Calculated properties

DFT (r2SCAN) run on Ti2GaC [No. 166], neutral carbon self-interstitial (C(i)), 64-atom supercell, referenced to the pure elements finished: defect formation energy = 1.25 eV